Computed values

With r2SCAN+rVV10//rev-vdW-DF2, we obtain for CH3O on Co(0001) (0.85 nm² cell) (remark: not checked against measurements) a mean energy of formation per adspecies at a surface density of 8.2 nm⁻², relative to CH4(g), H2O(g) and H2(g) of 0.48 eV, a mean energy of formation per adspecies at a surface density of 9.4 nm⁻², relative to CH4(g), H2O(g) and H2(g) of 0.60 eV and a mean energy of formation per adspecies at a surface density of 10.6 nm⁻², relative to CH4(g), H2O(g) and H2(g) of 0.76 eV.
Calculations on a vacuum-separated HfO2 (100) slab containing 6 cation layers and constructed from the monoclinic structure (space group P21/c) (1×2 cell, bare) with r2SCAN+rVV10 (remark: the same calculation in HSE06 missed its lab check; the k-mesh can miss a band edge) yield an ionisation energy I from bulk E_v (mean of top and bottom faces) of 7.93 eV.
With harmonic transition-state theory on optB88-vdW//rev-vdW-DF2, we obtain for the loss of one O atom from adsorbed MoO(CH3)Cl2 to the Mo(110) surface, leaving Mo(CH3)Cl2* and O* (remark: the same calculation in rev-vdW-DF2 missed its lab check on barriers; an earlier saddle may be higher; further bonds break past the saddle) a log10 of the reverse rate constant in s⁻¹ at 300 °C, per site at unit coverages of 9.1.
With HSE06 ΔSCF on r2SCAN+rVV10 geometries, we obtain for a C atom (bonded to 3 H and Pt; one of 3 alike) of intact adsorbed Pt(MeCp)Me3 on bare amorphous InGaZnO4 (coverage 0.86 per nm²) (remark: not checked against measurements; one small patch, and a learned potential made the glass) a core-level C 1s binding-energy shift (relative to C bonded to 3 H and Pt in gaseous Pt(MeCp)Me3) of 0.78 eV.
Calculations on the reaction O-H* + GaMe3 → O-GaMe2* + CH4 (first ligand exchange) on amorphous SiO2 with a surface OH density of 4.1 nm⁻² (1.45 nm² cell) with transition-state theory on HSE06-D3(BJ)//r2SCAN+rVV10 with a CCSD(T) cluster correction (remark: r2SCAN+rVV10 missed its lab check on barriers; one patch of a glass that a learned potential made) yield a log_10 r for barrier crossing from the gas phase (r in s⁻¹ per unoccupied site, p = 1 Torr, T = 100 °C) of 4.2, a log_10 r for barrier crossing from the gas phase (r in s⁻¹ per unoccupied site, p = 1 Torr, T = 200 °C) of 3.4, a log_10 r for barrier crossing from the gas phase (r in s⁻¹ per unoccupied site, p = 1 Torr, T = 300 °C) of 2.8, a log_10 r for barrier crossing from the gas phase (r in s⁻¹ per unoccupied site, p = 1 Torr, T = 400 °C) of 2.5, a lg(k/s⁻¹) for passage over the barrier from the adsorbed state at 100 °C of 7.1 and a lg(k/s⁻¹) for passage over the barrier from the adsorbed state at 200 °C of 8.3.
With ωB97M-V/SMD//B3LYP-D4, we obtain for hydrolysis of the In–N bond in the InN cluster model In(OH)2(H2O)-NHIn(OH)2(H2O) by H2O in aqueous solution (3 further explicit waters, in pure water, hydrolysis) (remark: this method missed its lab check; the change with temperature is unreliable; the metal has fewer neighbors than in many solids, so may react far more easily than its film; the metal may hold too few waters; ωB97M-V's barriers on metals are below measured ones; forms with a further bridge, which can be much lower, were left out) a maximum Gibbs energy rise from the reactants or any minimum to a later transition state at 80 °C of 58.6 kJ/mol, a per-bond log10 TST rate (rate in s⁻¹) in water alone at T = 80 °C of 4.2, a maximum Gibbs energy rise from the reactants or any minimum to a later transition state at 160 °C of 59.1 kJ/mol and a per-bond log10 TST rate (rate in s⁻¹) in water alone at T = 160 °C of 5.8.
Calculations on C substituting for Si at the Σ5 (310)[001] symmetric tilt grain boundary in fluorite CoSi2 (1.12 solute atoms per nm²) with r²SCAN (remark: not checked against measurements; a lower structure may exist) yield a most-stable-site segregation energy, bulk CoSi2 same-site reference, negative when bound of -2.13 eV.
With r2SCAN+rVV10, we obtain for the band of the twist of CH2 bonded to C and S (mixed with the rock of CH3 bonded to C; the lower in wavenumber of 2 such; one mode per cell) at the reacting site after the step EtSH → SEt* + H* (EtSH dissociates at a bond to H) on bare copper (111) substrate (0.9 nm² cell) (remark: such values missed their lab check in r2SCAN+rVV10; the product may have lower forms) a harmonic vibrational wavenumber ν̃ of 1010 cm^-1 and a harmonic frequency with H replaced by D of 752 cm^-1.
Calculations on the reaction MoCl5 → MoCl4* + Cl* at a full inhibitor layer of CF3COOH (bound by CF3COOH → C2O2F3* + ½ H2; 5.6 per nm²), less one molecule per cell, on pristine (100) surface of TiN (1.78 nm² cell, gas at 10 Pa) with transition-state theory on rev-vdW-DF2//r2SCAN+rVV10 (remark: not checked against measurements; the product can fall back, so it assumes a further step that takes 1 s; with estimated vibrations) yield a lg(r_net / s⁻¹) per site, competing pathways excluded, T = 250 °C of -7.8, a lg(r_net / s⁻¹) per site, competing pathways excluded, T = 400 °C of -9.4 and a lg(r_net / s⁻¹) per site, competing pathways excluded, T = 550 °C of -10.4.
With optB88-vdW//rev-vdW-DF2, we obtain for the reaction AlCpI2* → AlI2* + (Cp)* on Al/Ir-terminated IrAl(110) (remark: this method puts whole depositions too far uphill) a Δ_rE for separately adsorbed species of 0.22 eV.
With PBE0-D3(BJ), we obtain for gaseous [RuCp(CO)2]2 a magnitude of the dipole moment of 0.01 D, an energy of the highest occupied molecular orbital of -5.56 eV, a calculated E_gap (HOMO-LUMO) of 4.24 eV, a ZPE of 539.2 kJ/mol, a S°_298 of 596 J/(mol K) and a harmonic wavenumber of the most intense infrared absorption of 2063 cm^-1.
Calculations on H interstitial in 2:1:2 (In:Ga:Zn) amorphous In-Ga-Zn oxide (charge +1, as a hydroxyl whose O is bonded to Zn at 1.94 Å, In at 2.06 Å, with the next O 1.67 Å from H) with r²SCAN (remark: a learned potential made the glass; this method's wavenumbers just missed their lab check) yield an O-H stretching frequency in the harmonic approximation of 3381 cm^-1, an O–H bond distance of 0.979 angstrom and a QTAIM charge of H of 0.61 e.
Calculations on Zr_{Si} in 3C-SiC (neutral, 1e20 defects/cm³) with HSE06 (partly with r2SCAN force constants) + T-matrix and Boltzmann transport (remark: the same calculation in r2SCAN missed its lab check; from a small supercell, whose images affect the defect strongly) yield an average defect scattering rate of 2 THz phonons from mass contrast alone of 0.40 ns⁻¹, an average defect scattering rate of 3 THz phonons from mass contrast alone of 2.8 ns⁻¹, an average defect scattering rate of 4 THz phonons from mass contrast alone of 15 ns⁻¹, an average defect scattering rate of 6 THz phonons from mass contrast alone of 280 ns⁻¹, an average defect scattering rate of 8 THz phonons from mass contrast alone of 100 ns⁻¹ and an average defect scattering rate of 12 THz phonons from mass contrast alone of 55 ns⁻¹.
With r2SCAN+rVV10, we obtain for a 4-layer stack of GaS in AbbA BccB AbbA BccB stacking (sites lettered from the bottom, anions in capitals) (remark: not checked against measurements) a VBM relative to the vacuum level above (at 0.03 of the way from Γ to K) of -5.969 eV, a share of the VBM partial charge density in layer 1 from the bottom of 13 %, a share of the VBM partial charge density in layer 2 from the bottom of 37 %, a share of the VBM partial charge density in layer 3 from the bottom of 37 %, a share of the VBM partial charge density in layer 4 from the bottom of 14 % and an E_C(M) − E_vac,top of -3.876 eV.
Calculations on an isolated [110] nanowire with a diameter of 0.93 nm, made of intermetallic CoAl (space group Pm-3m) (24 atoms per repeat, as Al12Co12, 300 K, current along the wire) with RPBE on rescaled PBEsol geometries (remark: not checked against measurements) yield a Sharvin conductance at a Fermi-level offset of -0.2 eV of 5.91 G₀, a Sharvin conductance at a Fermi-level offset of -0.1 eV of 5.39 G₀, a Sharvin conductance at a Fermi-level offset of +0.1 eV of 5.60 G₀ and a Sharvin conductance at a Fermi-level offset of +0.2 eV of 5.51 G₀.
Calculations on gaseous HfI(NMe2) (name: (dimethylamido)iodohafnium) with ωB97M-V//ωB97X-D3(BJ) (remark: not checked against measurements; probably a little low, as the bonds to iodine come out too short) yield a VEA of 0.54 eV and a vertical detachment energy (VDE) of the anion of 0.87 eV.
With r2SCAN+rVV10, we obtain for a shorted capacitor of tetragonal (P4mm) BaTiO3 (001) between Ru-ended RuAl(001) electrodes (16 cation planes thick, ending in TiO2 below and BaO above, CsCl-type RuAl strained to fit the film, abrupt single-domain model, polarized away from the top interface, at the interface that the polarization points toward) (remark: not checked against measurements; the electrode is strained by up to 5.9%) a N_contacts/A for O(film)–Ru(electrode) of 12.7 per nm², a d_min(O_film–Ru_electrode) of 2.06 angstrom, an average contact length d_avg from oxygen in the film to ruthenium in the electrode of 2.07 angstrom, a N_contacts/A for Ti(film)–Ru(electrode) of 25.4 per nm², a d_min(Ti_film–Ru_electrode) of 2.76 angstrom and an average contact length d_avg from titanium in the film to ruthenium in the electrode of 2.76 angstrom.
With DD-PBE0, we obtain for the V_O-2H complex in a-InGaZnO with In:Ga:Zn = 4:1:1 (7 sampled sites that can trap electrons, Fermi level at the conduction band minimum) (remark: a learned potential made the glass; not checked against measurements) a fraction of sites with stable charge state +2 of 100 %.
Calculations on a Ga atom (bonded to 4 O; 3.89 Å from the defect) at interstitial H (charge -1; as a hydroxyl; nearest metals Zn at 2.5 Å, In at 2.7 Å, Ga at 2.8 Å, In at 2.8 Å and In at 3.0 Å) in amorphous In-Ga-Zn oxide (In:Ga:Zn = 1:3:2) with r²SCAN (remark: not checked against measurements; a learned potential made the glass; metals trap two of the electrons, and in HSE06 such forms are almost never as stable as charge +1; includes a lasting rearrangement of the glass; without the cell's charged background, about 0.2 eV higher per unit of positive charge; with the core hole its sign may differ) yield an initial-state ΔBE(Ga 1s) vs. the Ga mean in the defect-free film of 0.18 eV and an initial-state contribution to the Ga 1s binding energy shift, referenced to the same atom with no defect present of -0.12 eV.
Calculations on the N + Hf system (two neutral atoms in free space) (lowest electronic state found, head-on collision, by centre-of-mass energy) with scalar-relativistic ωB97M-V (remark: not checked against measurements) yield an internuclear separation at closest approach for E = 300 eV of 0.656 angstrom, an internuclear separation at closest approach for E = 1000 eV of 0.4555 angstrom and an internuclear separation at closest approach for E = 3000 eV of 0.3067 angstrom.
Calculations on LuAgSi (lutetium silver silicide) (space group P-62m) (r2SCAN structure) with r2SCAN + Boltzmann transport with a constant mean free path (remark: this method missed its lab check; the bands' parts of the mean Hall coefficient nearly cancel, so unequal scattering could change even its sign; so anisotropic that a polycrystal's value can lie far from the mean) yield a normal Hall coefficient at 295 K (low field along a, negative for n-type conduction) of -35.2 ×10⁻¹⁰ m³/C, a R_H (ordinary, B → 0, B ∥ c, T = 295 K, negative if electron-like) of 62.0 ×10⁻¹⁰ m³/C and a 295 K ordinary Hall coeff. (low field, avg. over directions, − for electrons, + for holes) of -2.82 ×10⁻¹⁰ m³/C.
With scalar-relativistic PBE0, we obtain for an isolated pair of neutral Cu and Cs atoms (lowest electronic state found, head-on collision, by centre-of-mass energy) (remark: not checked against measurements) an internuclear separation at closest approach for E = 1 eV of 2.051 angstrom, an internuclear separation at closest approach for E = 3 eV of 1.885 angstrom, an internuclear separation at closest approach for E = 10 eV of 1.635 angstrom, an internuclear separation at closest approach for E = 30 eV of 1.381 angstrom, an internuclear separation at closest approach for E = 100 eV of 1.105 angstrom and an internuclear separation at closest approach for E = 300 eV of 0.876 angstrom.
Calculations on C on O's site in HfZrO4 (space group Pc) (polar orthorhombic phase, Hf and Zr in alternate (001) planes, charge +3, spin 1/2, on the O site with 2 Hf and 2 Zr at a mean 2.19 Å, about C1 symmetry, nucleus: Hf with 7 O at 2.04 to 2.27 Å, 4.8 Å from the atom with the most spin) with HSE (remark: the isotropic part lacks core polarization) yield a principal component of A(¹⁷⁷Hf) with the smallest absolute value of 11.2 MHz, an intermediate-magnitude principal value of the ¹⁷⁷Hf hyperfine tensor of 11.5 MHz and a ¹⁷⁷Hf HFC principal value A_ii (greatest in magnitude) of 12.9 MHz.
With transition-state theory on rev-vdW-DF2//r2SCAN+rVV10, we obtain for the reaction N-H* + MoO2Cl2 → N-MoO2Cl* + HCl at a full inhibitor layer of butyltrihydroxysilane (bound by Si(nBu)(OH)3 + NH2* → SiC4H11O3* + NH3; 3.4 per nm²), less one molecule per cell, on a-Si3N4 with 4.3 NH2/nm² and 4.3 NH/nm² (1.16 nm² cell, gas at 10 Pa) (remark: not checked against measurements; an unconfirmed saddle; its edge-sharing tetrahedra may be unusually reactive; one patch of a glass that a learned potential made; the reference layer relaxed to a lower form; the separated products may be too high; the slab has a lower form; with estimated vibrations) a lg(r_net / s⁻¹) per site, competing pathways excluded, T = 250 °C of 2.0, a lg(r_net / s⁻¹) per site, competing pathways excluded, T = 400 °C of 1.9 and a lg(r_net / s⁻¹) per site, competing pathways excluded, T = 550 °C of 1.9.